DFT results

Formula & Space group & System & Theory & Median speed (heat carriers along the best direction) [km/s] & Median lifetime (heat carriers along the best direction) [ps] \\
\hline
V$_2$C & P$\bar{3}$m1, No. 164 & calculated at 300 K & r²SCAN & 3.1 & 28 \\
SrCaZnP$_2$ & Cmc2$_1$, No. 36 & calculated at 600 K & r²SCAN & 2.0 & 2.6 \\